When KCdRuCl6 (P312) is calculated with r²SCAN+rVV10, the distance to the next valence band of its spin is 0.02 eV.
When trigonal KBaMoF₆ (No. 163) is calculated with r²SCAN+U, the distance to the next valence band of its spin is 0.00 eV and the distance to the valence top of the other spin is 2.87 eV.
When trigonal KAlVBr₆ (No. 163) is calculated with r²SCAN+U+rVV10, the distance to the next valence band of its spin is 0.00 eV.
When orthorhombic BaFe₂Se₃ (No. 26) is calculated with r²SCAN+rVV10, the distance to the next valence band of its spin is 0.00 eV.
When PdCrPaO6 (P-31c) is calculated with DFT-r2SCAN, the distance to the next valence band of its spin is 0.00 eV.
When orthorhombic CaCuO₂ (No. 63) is calculated with DFT-r2SCAN, the distance to the next valence band of its spin is 0.19 eV.
We ran r²SCAN+U on orthorhombic NbMoO₄ (No. 65) and found that its distance to the next valence band of its spin is 0.20 eV.
When CoInGaO4 (Imma) is calculated with r²SCAN+U, the distance to the next valence band of its spin is 0.02 eV.